Relaxed structures from a DFT study of the reaction Sb (adatom) + Si (top layer) → Sb (top layer) + Si (adatom) (an adatom's exchange into the top layer) on clean Si(001)-2×1, strained by +3.0% in its plane

They can include metastable forms and reference structures, such as a clean host or a free molecule. Learned potentials proposed many of the starting structures, and made any amorphous part.

A slab (H32SbSi112, net moment 1 μB), relaxed in r2SCAN+rVV10 with the first 64 atoms held:
145
Lattice="15.836 0 0 0 15.836 0 0 0 22.5" pbc="T T F"
H 1.98 0.826 6
H 5.939 0.826 6
H 9.898 0.826 6
H 13.857 0.826 6
H 1.98 3.134 6
H 5.939 3.134 6
H 9.898 3.134 6
H 13.857 3.134 6
H 1.98 4.785 6
H 5.939 4.785 6
H 9.898 4.785 6
H 13.857 4.785 6
H 1.98 7.093 6
H 5.939 7.093 6
H 9.898 7.093 6
H 13.857 7.093 6
H 1.98 8.743 6
H 5.939 8.743 6
H 9.898 8.743 6
H 13.857 8.743 6
H 1.98 11.052 6
H 5.939 11.052 6
H 9.898 11.052 6
H 13.857 11.052 6
H 1.98 12.703 6
H 5.939 12.703 6
H 9.898 12.703 6
H 13.857 12.703 6
H 1.98 15.011 6
H 5.939 15.011 6
H 9.898 15.011 6
H 13.857 15.011 6
Si 1.98 1.98 6.943
Si 5.939 1.98 6.943
Si 9.898 1.98 6.943
Si 13.857 1.98 6.943
Si 1.98 5.939 6.943
Si 5.939 5.939 6.943
Si 9.898 5.939 6.943
Si 13.857 5.939 6.943
Si 1.98 9.898 6.943
Si 5.939 9.898 6.943
Si 9.898 9.898 6.943
Si 13.857 9.898 6.943
Si 1.98 13.857 6.943
Si 5.939 13.857 6.943
Si 9.898 13.857 6.943
Si 13.857 13.857 6.943
Si 0 1.98 8.273
Si 3.959 1.98 8.273
Si 7.918 1.98 8.273
Si 11.877 1.98 8.273
Si 0 5.939 8.273
Si 3.959 5.939 8.273
Si 7.918 5.939 8.273
Si 11.877 5.939 8.273
Si 0 9.898 8.273
Si 3.959 9.898 8.273
Si 7.918 9.898 8.273
Si 11.877 9.898 8.273
Si 0 13.857 8.273
Si 3.959 13.857 8.273
Si 7.918 13.857 8.273
Si 11.877 13.857 8.273
Si 4.009 0.005 9.609
Si 7.899 0.003 9.608
Si 11.917 -0.001 9.591
Si 15.824 0.007 9.613
Si 7.892 3.948 9.575
Si 3.982 3.96 9.595
Si 11.886 3.957 9.594
Si 15.783 3.964 9.605
Si 4.001 7.915 9.601
Si 7.92 7.926 9.582
Si 11.915 7.921 9.588
Si 15.804 7.915 9.601
Si 3.976 11.873 9.609
Si 7.866 11.876 9.603
Si 11.888 11.878 9.602
Si 15.797 11.87 9.619
Si 9.92 -0.002 10.836
Si 1.966 3.957 10.836
Si 9.875 3.954 10.833
Si 1.986 7.919 10.843
Si 9.921 7.92 10.835
Si 9.87 11.879 10.837
Si 2.009 0.022 10.86
Si 1.973 11.862 10.87
Si 5.956 0.005 11.045
Si 5.951 3.926 10.975
Si 13.82 3.956 11.02
Si 5.981 7.94 10.982
Si 13.852 7.925 11.012
Si 5.913 11.878 11.039
Si 13.829 11.881 11.03
Si 13.863 15.832 11.013
Si 9.89 1.977 12.113
Si 1.881 5.939 12.113
Si 9.887 5.936 12.104
Si 9.891 9.899 12.113
Si 2 13.861 12.133
Si 9.894 13.858 12.117
Si 2.003 2.012 12.151
Si 1.98 9.868 12.165
Si 6.056 5.928 12.263
Si 5.953 1.994 12.429
Si 13.803 1.97 12.389
Si 13.772 5.943 12.377
Si 5.964 9.884 12.415
Si 13.809 9.898 12.403
Si 5.951 13.86 12.426
Si 13.826 13.866 12.406
Si 3.959 5.912 13.355
Si 11.727 1.883 13.631
Si 0.064 2.013 13.578
Si 8.05 2.076 13.629
Si 8.048 5.839 13.617
Si 0.008 5.945 13.58
Si 11.713 6.035 13.627
Si 11.727 9.799 13.629
Si 0.07 9.917 13.6
Si 8.051 9.996 13.629
Si 0.102 13.814 13.592
Si 8.049 13.764 13.63
Si 3.851 13.963 13.635
Si 11.738 13.957 13.632
Si 3.852 1.966 13.669
Si 3.873 9.813 13.654
Si 1.039 0.012 14.32
Si 8.92 0.002 14.318
Si 10.851 3.959 14.311
Si 8.909 7.917 14.304
Si 10.865 11.88 14.31
Si 3.013 11.886 14.372
Si 3.087 4.033 14.62
Si 3.024 7.794 14.635
Si 0.722 3.984 14.675
Si 0.671 7.913 14.667
Si 0.766 11.866 14.751
Si 3.253 0.034 14.955
Si 11.146 0.002 15.005
Si 8.621 3.96 15.004
Si 11.134 7.916 15.002
Si 8.64 11.88 14.997
Sb 4.275 5.94 15.977

A slab (H32SbSi112, net moment 1 μB), relaxed in r2SCAN+rVV10 with the first 64 atoms held:
145
Lattice="15.836 0 0 0 15.836 0 0 0 22.5" pbc="T T F"
H 1.98 0.826 6
H 5.939 0.826 6
H 9.898 0.826 6
H 13.857 0.826 6
H 1.98 3.134 6
H 5.939 3.134 6
H 9.898 3.134 6
H 13.857 3.134 6
H 1.98 4.785 6
H 5.939 4.785 6
H 9.898 4.785 6
H 13.857 4.785 6
H 1.98 7.093 6
H 5.939 7.093 6
H 9.898 7.093 6
H 13.857 7.093 6
H 1.98 8.743 6
H 5.939 8.743 6
H 9.898 8.743 6
H 13.857 8.743 6
H 1.98 11.052 6
H 5.939 11.052 6
H 9.898 11.052 6
H 13.857 11.052 6
H 1.98 12.703 6
H 5.939 12.703 6
H 9.898 12.703 6
H 13.857 12.703 6
H 1.98 15.011 6
H 5.939 15.011 6
H 9.898 15.011 6
H 13.857 15.011 6
Si 1.98 1.98 6.943
Si 5.939 1.98 6.943
Si 9.898 1.98 6.943
Si 13.857 1.98 6.943
Si 1.98 5.939 6.943
Si 5.939 5.939 6.943
Si 9.898 5.939 6.943
Si 13.857 5.939 6.943
Si 1.98 9.898 6.943
Si 5.939 9.898 6.943
Si 9.898 9.898 6.943
Si 13.857 9.898 6.943
Si 1.98 13.857 6.943
Si 5.939 13.857 6.943
Si 9.898 13.857 6.943
Si 13.857 13.857 6.943
Si 0 1.98 8.273
Si 3.959 1.98 8.273
Si 7.918 1.98 8.273
Si 11.877 1.98 8.273
Si 0 5.939 8.273
Si 3.959 5.939 8.273
Si 7.918 5.939 8.273
Si 11.877 5.939 8.273
Si 0 9.898 8.273
Si 3.959 9.898 8.273
Si 7.918 9.898 8.273
Si 11.877 9.898 8.273
Si 0 13.857 8.273
Si 3.959 13.857 8.273
Si 7.918 13.857 8.273
Si 11.877 13.857 8.273
Si 3.971 0 9.599
Si 7.865 0 9.594
Si 11.896 0 9.605
Si 15.778 0 9.599
Si 3.995 3.955 9.587
Si 7.915 3.954 9.59
Si 11.935 3.965 9.615
Si 15.809 3.965 9.618
Si 3.971 7.919 9.588
Si 7.874 7.918 9.585
Si 11.906 7.918 9.602
Si 15.778 7.919 9.601
Si 3.995 11.88 9.588
Si 7.916 11.882 9.591
Si 11.933 11.871 9.616
Si 15.811 11.87 9.62
Si 1.947 0 10.824
Si 9.869 0 10.823
Si 1.996 3.968 10.841
Si 9.927 3.962 10.844
Si 1.952 7.921 10.818
Si 9.884 7.918 10.813
Si 1.998 11.865 10.845
Si 9.926 11.871 10.848
Si 5.915 0 11.017
Si 13.836 0 11.045
Si 5.959 3.921 10.969
Si 5.922 7.919 10.987
Si 5.959 11.915 10.971
Si 13.876 3.985 11.083
Si 13.84 7.917 11.057
Si 13.875 11.85 11.083
Si 1.983 1.978 12.112
Si 9.892 1.974 12.115
Si 1.998 5.958 12.112
Si 9.915 5.956 12.105
Si 2.006 9.877 12.124
Si 9.91 9.877 12.11
Si 1.984 13.859 12.112
Si 9.892 13.862 12.116
Si 5.925 5.893 12.3
Si 5.924 9.945 12.304
Si 5.943 1.972 12.395
Si 13.863 1.981 12.441
Si 5.942 13.864 12.396
Si 13.864 13.854 12.44
Si 13.847 5.987 12.501
Si 13.847 9.848 12.501
Si 3.879 5.869 13.523
Si 7.981 5.951 13.493
Si 7.979 9.892 13.499
Si 3.887 9.972 13.539
Si 0.144 1.887 13.641
Si 8.031 1.868 13.616
Si 3.852 2.073 13.606
Si 11.746 2.062 13.631
Si 3.852 13.761 13.609
Si 11.747 13.775 13.632
Si 0.144 13.945 13.64
Si 8.031 13.973 13.618
Si 11.674 5.943 13.699
Si 0.186 6.041 13.69
Si 0.185 9.793 13.694
Si 11.674 9.888 13.699
Si 10.845 0 14.337
Si 8.889 3.939 14.315
Si 1.073 3.956 14.324
Si 1.075 11.877 14.327
Si 8.889 11.903 14.316
Si 2.978 15.833 14.33
Si 3.718 7.919 14.693
Si 8.281 7.923 14.752
Si 10.825 7.915 14.79
Si 3.302 3.994 14.902
Si 11.106 3.969 14.92
Si 1.137 7.915 14.887
Si 3.305 11.847 14.921
Si 11.107 11.867 14.916
Si 8.615 0.003 14.991
Si 0.757 15.833 14.974
Sb 5.986 7.534 16.309

A slab (H32SbSi112, net moment 1 μB), relaxed in r2SCAN+rVV10 with the first 64 atoms held:
145
Lattice="15.836 0 0 0 15.836 0 0 0 22.5" pbc="T T F"
H 1.98 0.826 6
H 5.939 0.826 6
H 9.898 0.826 6
H 13.857 0.826 6
H 1.98 3.134 6
H 5.939 3.134 6
H 9.898 3.134 6
H 13.857 3.134 6
H 1.98 4.785 6
H 5.939 4.785 6
H 9.898 4.785 6
H 13.857 4.785 6
H 1.98 7.093 6
H 5.939 7.093 6
H 9.898 7.093 6
H 13.857 7.093 6
H 1.98 8.743 6
H 5.939 8.743 6
H 9.898 8.743 6
H 13.857 8.743 6
H 1.98 11.052 6
H 5.939 11.052 6
H 9.898 11.052 6
H 13.857 11.052 6
H 1.98 12.703 6
H 5.939 12.703 6
H 9.898 12.703 6
H 13.857 12.703 6
H 1.98 15.011 6
H 5.939 15.011 6
H 9.898 15.011 6
H 13.857 15.011 6
Si 1.98 1.98 6.943
Si 5.939 1.98 6.943
Si 9.898 1.98 6.943
Si 13.857 1.98 6.943
Si 1.98 5.939 6.943
Si 5.939 5.939 6.943
Si 9.898 5.939 6.943
Si 13.857 5.939 6.943
Si 1.98 9.898 6.943
Si 5.939 9.898 6.943
Si 9.898 9.898 6.943
Si 13.857 9.898 6.943
Si 1.98 13.857 6.943
Si 5.939 13.857 6.943
Si 9.898 13.857 6.943
Si 13.857 13.857 6.943
Si 0 1.98 8.273
Si 3.959 1.98 8.273
Si 7.918 1.98 8.273
Si 11.877 1.98 8.273
Si 0 5.939 8.273
Si 3.959 5.939 8.273
Si 7.918 5.939 8.273
Si 11.877 5.939 8.273
Si 0 9.898 8.273
Si 3.959 9.898 8.273
Si 7.918 9.898 8.273
Si 11.877 9.898 8.273
Si 0 13.857 8.273
Si 3.959 13.857 8.273
Si 7.918 13.857 8.273
Si 11.877 13.857 8.273
Si 11.899 0 9.595
Si 3.983 3.961 9.594
Si 7.882 3.96 9.594
Si 11.909 3.959 9.592
Si 15.825 3.97 9.581
Si 3.986 7.919 9.601
Si 7.901 7.91 9.621
Si 11.897 7.911 9.611
Si 15.793 7.911 9.607
Si 3.997 11.877 9.595
Si 7.906 11.886 9.617
Si 11.901 11.884 9.609
Si 15.8 11.881 9.609
Si 3.983 15.833 9.595
Si 7.88 15.833 9.6
Si 15.82 15.828 9.578
Si 1.975 0.007 10.832
Si 9.888 0.006 10.84
Si 1.98 3.962 10.839
Si 9.894 3.954 10.827
Si 1.97 7.91 10.835
Si 1.987 11.877 10.828
Si 9.911 7.877 10.89
Si 9.914 11.913 10.887
Si 5.928 3.963 11.006
Si 13.882 3.984 10.974
Si 5.934 7.925 11.025
Si 13.837 7.902 11.039
Si 5.943 11.879 11.02
Si 13.844 11.889 11.038
Si 5.923 15.826 11.016
Si 13.875 15.815 10.968
Si 1.968 1.982 12.117
Si 9.831 1.986 12.09
Si 1.975 5.938 12.124
Si 2.001 9.894 12.105
Si 9.907 9.896 12.129
Si 1.999 13.86 12.104
Si 9.913 5.878 12.176
Si 9.914 13.907 12.185
Si 13.912 1.98 12.258
Si 5.902 1.979 12.369
Si 5.928 5.937 12.392
Si 13.835 5.91 12.435
Si 5.925 9.908 12.41
Si 13.846 9.896 12.404
Si 5.912 13.852 12.41
Si 13.837 13.885 12.421
Si 11.827 1.98 13.364
Si 7.983 1.965 13.548
Si 0.09 1.975 13.59
Si 3.834 1.98 13.596
Si 0.107 5.939 13.612
Si 3.843 5.936 13.606
Si 8.014 5.911 13.591
Si 0.113 9.864 13.59
Si 8.034 9.923 13.59
Si 11.759 9.886 13.62
Si 3.827 9.971 13.619
Si 3.819 13.787 13.62
Si 0.111 13.895 13.588
Si 8.001 13.874 13.621
Si 11.753 5.795 13.712
Si 11.768 14.001 13.711
Si 1.065 11.88 14.323
Si 0.803 3.95 14.648
Si 3.159 7.941 14.625
Si 8.751 7.91 14.562
Si 11.031 7.865 14.618
Si 11.011 11.926 14.555
Si 3.146 15.817 14.62
Si 0.829 0.016 14.668
Si 8.649 0.029 14.678
Si 3.13 3.955 14.662
Si 0.842 7.91 14.676
Si 8.729 11.9 14.661
Si 11.026 0.191 14.814
Si 11.078 3.753 14.847
Si 3.28 11.878 14.946
Sb 8.455 3.914 15.223
Si 12.332 1.946 15.73
